{"compound": "K2CaSnO4", "space_group": "#10", "system": "neutral Sn monovacancy (V_Sn), 32-atom supercell", "method": "DFT (r2SCAN)", "mean outward shift of the defect site's first shell of neighbours [Å]": 0.411, "largest shift of a host atom [Å]": 0.492}
{"compound": "Rh8PbGe5Si2", "space_group": "#6", "system": "dopants far apart", "method": "DFT (r2SCAN)", "density of states within about 0.4 eV of the Fermi level [states/eV per atom]": 0.433, "interaction energy of the pair (negative for attraction) [eV]": -0.114}
{"compound": "ScTi4Rh5", "space_group": "#123", "method": "DFT-PBEsol", "lowest optical phonon at the zone centre (negative if imaginary) [cm⁻¹]": 48.22}
{"compound": "CaMg2Co9", "space_group": "#166", "system": "neutral Mg on the Co site (Mg_Co) (site 2 of 3), 36-atom supercell", "method": "DFT-PBEsol", "density of states within about 0.4 eV of the Fermi level [states/eV per atom]": 1.149, "spin polarisation near the Fermi level [%]": -62.02, "net spin moment of the cell [μB]": 36.75, "largest spin moment on one atom [μB]": 1.637}
{"compound": "AgAl5(10-10)", "space_group": "#164", "system": "t_film = 9.9 Å", "method": "mBEEF", "remark": "doubtful: it includes the strain energy of another functional's geometry", "surface energy [J/m²]": 0.89}
{"compound": "Ta2RuPt", "space_group": "#139", "method": "hybrid DFT (HSE06)", "remark": "doubtful: it includes the strain energy of another functional's geometry", "formation energy [eV per atom]": -0.60}
{"compound": "Ti3IrO(110)", "space_group": "#63", "system": "t_film = 8.6 Å", "method": "HSE12s", "remark": "doubtful: it includes the strain energy of another functional's geometry", "surface energy [J/m²]": 2.35}
{"compound": "WPdNi2Ge2", "space_group": "#99", "system": "neutral Ge on the Pd site (Ge_Pd), pure-element reservoirs, 24-atom supercell", "method": "r2SCAN+rVV10", "formation energy [eV]": 1.45}
{"compound": "Ga2AlPAs2(010)", "space_group": "#44", "system": "t_film = 5.9 Å", "method": "GW (G₀W₀@r2SCAN)", "theoretical smallest direct gap [eV]": 1.871}
{"compound": "FeCl3", "space_group": "#1", "system": "Te substituting for Cl (Te_Cl) (site 3 of 6), sublattice concentration 1/24", "method": "HSE06+D3(BJ)", "remark": "doubtful", "theoretical widest gap near the Fermi level [eV]": 1.016}
{"compound": "Pd8AuSn2", "space_group": "#71", "method": "DFT (r2SCAN)", "formation energy [eV per atom]": -0.37}
{"compound": "ScZrN2(11-20)", "space_group": "#166", "system": "t_film = 4.8 Å", "method": "WC", "remark": "doubtful: it includes the strain energy of another functional's geometry", "surface energy [J/m²]": 3.25}
{"compound": "Rb2CdF2Cl2", "system": "thin (100)-oriented layer, around 9 Å in thickness, indices relative to the ordered structure's axes, outermost Cd exchanged for Hg", "method": "HSE12s", "ionization potential [eV]": 6.61}
{"compound": "YCuO3", "space_group": "#57", "system": "N substituting for O (N_O) (next to 2 Cu), sublattice concentration 1/24", "method": "MACE-MPA-0+D3(BJ) (machine-learned potential)", "substitution energy [eV]": 3.96}
{"compound": "LiH2N", "system": "Ni substituting for Li (Ni_Li) in a sheet, with 8.33% nickel", "method": "v2-sregTM", "net spin moment of the cell [μB]": 1, "largest spin moment on one atom [μB]": 0.949}
{"compound": "Hf3ZrRh2", "space_group": "#123", "system": "neutral Zr on the Hf site (Zr_Hf) (13-fold site), 24-atom supercell", "method": "DFT-PBEsol", "density of states within about 0.4 eV of the Fermi level [states/eV per atom]": 0.824}
{"compound": "Sr2NiGe2", "space_group": "C2/m", "system": "neutral Ni vacancy, 30-atom cell, from the pure elements", "method": "PET-OMat-S (machine-learned potential)", "formation energy [eV]": 1.08}
{"compound": "TaNbAsP", "space_group": "#9", "method": "DFT (r2SCAN)", "lattice constant a [Å]": 9.590, "lattice constant b [Å]": 9.590, "lattice constant c [Å]": 6.267}
{"compound": "CuTa2O6", "space_group": "#71", "system": "Ag substituting for Cu (Ag_Cu) (site 2 of 2), sublattice concentration 1/4", "method": "hybrid DFT (HSE06)", "theoretical gap between filled and empty levels [eV]": 1.683, "net spin moment of the cell [μB]": 2, "largest spin moment on one atom [μB]": 0.757}
{"compound": "CaCo2Si2(100)", "space_group": "#139", "system": "t_film = 11.5 Å", "method": "PBEsol+DMFT", "largest lasting moment of a d shell in the paramagnet [μB]": 0.309, "largest instantaneous moment of a d shell [μB]": 1.368, "mass enhancement of the quasiparticles": 1.359}
{"compound": "AgZn2Ga(11-20)", "space_group": "#160", "system": "t_film = 8.7 Å", "method": "DFT (r2SCAN)", "work function [eV]": 4.14}
{"compound": "K2NbSnO6", "space_group": "Fm-3m", "method": "mBEEF", "density of states within about 0.4 eV of the Fermi level [states/eV per atom]": 0.506}
{"compound": "SrMg6La5", "space_group": "#12", "system": "neutral Mg on the La site (Mg_La) (site 3 of 3), 24-atom supercell", "method": "DFT-PBEsol", "density of states within about 0.4 eV of the Fermi level [states/eV per atom]": 1.034}
{"compound": "NbRhCoGa", "space_group": "F-43m", "system": "(110) surface, 8.6 Å film", "method": "BEEF-vdW", "net magnetic moment [μB per atom]": 0.08}